Calculated properties

BaSrSn4As4 [P-3m1] by HSE06 -> net magnetic moment 0.00 μB per atom
ScPt4Ga [P4/mmm] by r2SCAN -> net magnetic moment 0.00 μB per atom
Lu2CI2 [R-3m] by rev-vdW-DF2 -> net magnetic moment 0.00 μB per atom
KAlTe2 [C2/c] by HSEsol -> net magnetic moment 0.00 μB per atom
La13Mn2Cu2Ag2 [Immm] by r2SCAN -> net magnetic moment 0.00 μB per atom
Hf2Co2In [Cmmm] by r2SCAN -> net magnetic moment 0.00 μB per atom
CeMgF6 [R-3] by r2SCAN+U -> net magnetic moment 0.00 μB per atom
La2Ag2Zn [P4/mbm] by r2SCAN -> net magnetic moment 0.00 μB per atom
MnCrSbO6 [P-42_1m] by r2SCAN (remark: the magnetic order is undecided) -> net magnetic moment 0.00 μB per atom
KTlPb2S3 [Pm] by r2SCAN -> net magnetic moment 0.00 μB per atom
Cs2NaAu6Bi [Fm-3m] by r2SCAN -> net magnetic moment 0.00 μB per atom
defect chalcopyrite HgAl2Se4 by r2SCAN+rVV10 -> net magnetic moment 0.00 μB per atom
MgMnCoNi [F-43m] by r2SCAN -> net magnetic moment 1.18 μB per atom
CaCrTeO6 [C2] by r2SCAN+U+rVV10 -> net magnetic moment 0.00 μB per atom
BaCr3O6 [C2/m] by r2SCAN (remark: the magnetic order is undecided) -> net magnetic moment 0.00 μB per atom
Ba3Mg2(CO3)4(C2O4) [P-1] by r2SCAN -> net magnetic moment 0.00 μB per atom